Simulation summary

Compound  Space group  System  Functional  Result
B1 Li1 N4 Si2  Pc  -  r²SCAN  energy of formation -1.16 eV per atom
vanadium monoxide  R3m  -  r2SCAN+U  largest atomic moment 2.18 μB; magnetisation 0.00 T; lead of parallel spins over the best other order -302 meV per magnetic atom
B1 Bi1 S3  P6₃  -  r2SCAN+rVV10  volume 22.5 Å³ per atom
As3 Br2 N1 S4  Cm  -  r2SCAN+D4  density 3.28 g/cm³; energy above competing phases 344 meV/atom
Br2 Ca1 Cl1 Cs1  I4/mmm  -  r2SCAN+rVV10  density 3.57 g/cm³; energy above competing phases 2 meV/atom; cohesive energy 3.85 eV/atom
Cu1 Na1 S1  P6₃/mmc  gap: HSE06, wavelength: 589, thickness: 500  r2SCAN with independent particles and HSE06's gap, where absorption reaches 1 per μm  photon energy at which absorption reaches 1 per μm 1.52 eV
Cr1 La1 O6 Re1  F4̄3m  -  r²SCAN  density 7.04 g/cm³; energy above competing phases 85 meV/atom; cohesive energy 6.02 eV/atom; states at Fermi level 0.19 per eV per atom
Ag2 Gd1 Mg4 Pd3  P2/m  -  r²SCAN  volume 18.0 Å³ per atom